RPBE on rescaled r2SCAN geometries gives an isolated 3.11 nm thick (0001) slab of trigonal Pt₂Al₃ in P3̄m1 (30 atomic planes, Al termination top and bottom, bulk-truncated d12(Al–Pt) = 0.97 Å, 300 K, I ∥ [112̄0]) (remark: not checked against measurements) a G_ball/W (ΔEF = -0.2 eV) of 20.2 G₀/nm, a G_ball/W (ΔEF = -0.1 eV) of 20.0 G₀/nm, a G_ball/W (ΔEF = +0.1 eV) of 17.6 G₀/nm and a G_ball/W (ΔEF = +0.2 eV) of 16.3 G₀/nm. PBEsol predicts that t-phase HfO₂ (P42/nmc) with 6.25% Gd (cation-site basis) and 1.56% compensating O vacancies (O-site basis) (epitaxially strained to the (111) plane of the polar phase at +2% biaxial strain, in its own lowest-energy orientation, single Hf₃₀Gd₂O₆₃ SQS) (remark: the same calculation in r2SCAN+rVV10 missed its lab check; the tetragonal cell is distorted, and is tetragonal only on average) has an energy referenced to the polar Pca21 film of 6.3 meV per formula unit. r2SCAN gives GaP (F-43m) at 6.25% Si occupancy of the Ga site (1.5×10²¹ Si atoms per cm³) (neutral dopants in a periodic supercell, undoped r2SCAN lattice parameters, without SOC) (remark: not checked against measurements) a calculated band gap Eg of the undoped host of 1.848 eV. r2SCAN+rVV10 predicts that the band of the antisymmetric N-H stretch of NH2 bonded to Si (the lower in wavenumber of 2 such; one mode per cell) at the reacting site before the step N-H* + SiMe3(NMe2) → N-SiMe3* + HNMe2 on amorphous Si3N4 with 4.3 NH2 and 4.3 NH per nm² (1.2 nm² cell) (remark: one small patch, and a learned potential made the glass) has an average length of the bonds undergoing the stretching vibration of 1.015 Å and a longitudinal interatomic force constant (Cartesian IFC) of the bond of 40.8 eV/Å². PBE0-D3(BJ)/SMD//B3LYP-D4 predicts that Si–O bond rupture on acid hydrolysis of SiH₃-OH with H₃O⁺ in aqueous medium (associative pathway, 3 additional explicit waters, etchant concentration 1 mol/L) (remark: this method missed its lab check; probably too high, as the hydronium must stay beside the bond) has a free energy of the pre-reaction complex with respect to the isolated reactants at 25 °C of 23.1 kJ mol⁻¹, a free energy of the adduct intermediate relative to the isolated reactants at 25 °C of 46.6 kJ mol⁻¹ and a relative free energy of the product complex (PC) at 25 °C, with the sum of the isolated reactants set to zero of 23.6 kJ mol⁻¹. r2SCAN ΔSCF predicts that the H-Ge pair (Hᵢ–Ge_La) in A-lanthana (charge +2, atom: Ge with 4 O at 1.77 to 1.80 Å, part of the defect) (remark: such values missed their lab check) has a Ge 2p BE shift referenced to the germanium-on-lanthanum defect with charge +1 of 0.10 eV, an initial-state contribution to the Ge 2p core-level shift relative to substitutional Ge on the La site in charge state +1 of 0.10 eV and a final-state contribution to the Ge 2p core-level shift relative to Ge on the La site in charge state +1 of 0.00 eV. PBEsol predicts that the band of the Hf-O stretch of OH bonded to Hf (mixed with the bend of OH bonded to Hf; the 2nd highest in wavenumber of 3 such; one mode per cell) at the reacting site before the step Hf-O-H* + InMe3 → Hf-O-InMe2* + CH4 (earlier: HfCl4 binds at O-H and loses Cl as HCl, then H2O replaces the grafted group's Cl with OH, releasing HCl (three times)) on (101) surface of α-cristobalite SiO₂ with 4.9 Q³ silanols/nm² (1.6 nm² per periodic cell) (remark: not checked against measurements; less sure, as it couples to atoms that were held) has an infrared intensity I⊥ (per cell, field perpendicular to the surface plane) of 1.7 km/mol. PBEsol gives polar orthorhombic (Pca21) ZrO2 ((011) film at -3% biaxial strain, uniform polarization reversal through the tetragonal structure) (remark: the same calculation in r2SCAN+rVV10 missed its lab check; real films switch at far lower fields) an intrinsic coercive field for forward switching, from the steepest slope of the energy path of 8.8 MV/cm and a theoretical intrinsic coercivity from the steepest slope of the polarization-reversal path, backward of 8.6 MV/cm. HSE06 on r2SCAN geometries predicts that the Ga vacancy at the As core of the Frank partial of vacancy type in GaAs in F-43m (Burgers vector 1/3⟨111⟩, line along ⟨110⟩, fault plane (111), lowest core structure found, one defect per 16.0 Å of line) (remark: not checked against measurements; includes the potential of a charged line, which depends on the cell) has a 0/-1 charge-state transition energy at the dislocation core, referenced to the bulk valence band edge of 0.52 eV and a -1/-3 charge-state transition energy at the dislocation core, referenced to the bulk valence band edge of 1.13 eV. LDA gives ZB AlN containing 8.33% strontium and 8.33% tin (cation basis) (zero pressure, one Al₄₀Sr₄Sn₄N₄₈ SQS) (remark: not checked against measurements) a relative energy with respect to the wurtzite phase of 28.5 meV per formula unit. r2SCAN+rVV10 gives the reaction Ti(OiPr)4 → Ti(OiPr)3* + OiPr* (dissociative adsorption) on bare α-Al2O3(0001) (A_cell = 1.37 nm²) (remark: charges from the smooth valence density) a total Bader charge of the atoms that came from the gas, with the products adsorbed of -0.38 e. HSE06 predicts that oxygen interstitial close to the amorphous HfO₂/amorphous In₂O₃ interface (1.7 Å into the amorphous HfO2 from interface 2, bonded to 2 In + 1 O at charge +2, bonded to 2 Hf + 1 In at charge -2) (remark: one site in one model; the defect moves or rebonds away from this site; this method missed its lab check) has an isotropic O-17 hyperfine coupling constant of the atom with the largest spin density, charge state -1 of -66.1 MHz.